First-principles data

Calculations on a Re monomer on Co(0001) with RPBE (remark: the program warned about an electronic state) yield an energy in the hcp hollow less that in the fcc hollow of -0.257 eV.